oxygen vacancy near the a-SiO$_{2}$/a-InGaZnO$_{4}$ interface (model 2), 3.2 Å into the amorphous InGaZnO4 from interface 1, total charge +2, reaction: H in the O vacancy + H on a nearby anion → the vacancy + H2 by HISS (remark: one path at one site in one model; may include a change elsewhere in the stack; the products have a lower arrangement; the end differs between HSE06 and r2SCAN; not checked against measurements) → E$_{a}$,rev 0.07 eV, energy difference between final and initial states, E$_{f}$ − E$_{i}$ 1.45 eV
In-Ga-Zn oxide (amorphous, 2:2:1 metal atomic ratio), O atom (bonded to 1 In and 2 Ga; 3.14 Å from the defect) at interstitial H (charge +1; as a hydroxyl; nearest metals Zn at 2.4 Å, In at 2.4 Å, Zn at 2.6 Å, Ga at 2.7 Å and Zn at 2.9 Å) by LAK on r2SCAN geometries (remark: such values missed their lab check; a learned potential made the glass) → ¹⁷O quadrupolar coupling constant C_Q 5.67 MHz
gas-phase ion-pair formation e⁻ + MoO2(NMe2) → MoO(NMe2)⁺ + O⁻ + e⁻ by ωB97M-V//ωB97X-D3(BJ) (remark: not checked against measurements; unsure, as CCSD(T) disagrees) → 0 K thermochemical limit for the reaction 12.15 eV
amorphous In-Ga-Zn oxide (In:Ga:Zn = 5:1:6), In atom (bonded to 5 O; 3.72 Å from the defect) at an O vacancy holding one H (charge +1; as H on metal; the missing O was bonded to 1 In, 1 Ga and 1 Zn; nearest metals Zn at 1.8 Å, Ga at 2.0 Å, In at 2.7 Å, Zn at 3.3 Å and Zn at 3.4 Å) by LAK on r2SCAN geometries (remark: such values missed their lab check, which had only other elements; a learned potential made the glass) → nuclear quadrupole interaction constant C_Q(¹¹⁵In) -254 MHz
amorphous InGaZnO$_{4}$ (a-InGaZnO$_{4}$), Ga atom (bonded to 4 O; to 5 O without the defect; 2.28 Å from the defect) at an O vacancy (charge +2; the missing O was bonded to 2 Ga and 1 Zn; nearest metals Zn at 1.8 Å, Ga at 2.2 Å, Ga at 2.3 Å, Zn at 2.9 Å and Zn at 3.4 Å) by LAK on r2SCAN geometries (remark: such values missed their lab check; a learned potential made the glass) → NQCC C_Q for Ga-71 -12.2 MHz
the reaction Ru(Me-amd)* → Ru(CH3NC(CH3)NCH2)* + H* on Ru(10-11), Me-amd: N,N'-dimethylacetamidinate by optB88-vdW//rev-vdW-DF2 (remark: this method puts whole depositions too far uphill) → surface reaction energy ΔE, each adsorbate in its own cell -0.31 eV
amorphous indium-zinc oxide (1:3 In:Zn), Zn atom (bonded to 3 O; to 4 O without the defect; 1.85 Å from the defect) at an O vacancy (charge 0; the missing O was bonded to 2 In and 2 Zn; nearest metals Zn at 1.6 Å, Zn at 1.8 Å, In at 1.9 Å, In at 2.8 Å and Zn at 2.9 Å) by r2SCAN (remark: not checked against measurements; a learned potential made the glass; with the core hole its sign may differ) → initial-state zinc 1s core-electron binding energy minus its mean value in the film without defects 0.62 eV, Zn 1s binding energy shift in the initial-state approximation, relative to the same atom without the defect 0.93 eV
amorphous Si3N4 with 4.3 NH2 and 4.3 NH per nm² versus amorphous SiO2 with 4.1 OH per nm², initial uptake of Mo(CO)6 with no inhibitor, precursor at 10 Pa by transition-state theory on optB88-vdW//r2SCAN+rVV10 (no better than guessing on published processes) (remark: r2SCAN+rVV10 missed its lab check on sticking probabilities; first steps on ideal surfaces, not a film's selectivity; one patch of a glass that a learned potential made; the slab has a lower form; this approach missed its lab check on selectivity) → decadic logarithm of the uptake rate ratio r(Si$_{3}$N$_{4}$)/r(SiO$_{2}$) at 150 °C -3.3, decadic logarithm of the uptake rate ratio r(Si$_{3}$N$_{4}$)/r(SiO$_{2}$) at 250 °C -2.6, decadic logarithm of the uptake rate ratio r(Si$_{3}$N$_{4}$)/r(SiO$_{2}$) at 350 °C -2.2